Q: What does r2SCAN meta-GGA give for Sc4Ni3Pt2 in #12?
A: The permittivity at 633 nm (ε1) is 0.07 and the permittivity at 633 nm (ε2) is 15.

Task: estimate the r2SCAN meta-GGA result for Sc3Ru4In in #166.
Answer: permittivity at 633 nm (ε1) 1.7 and permittivity at 633 nm (ε2) 8.2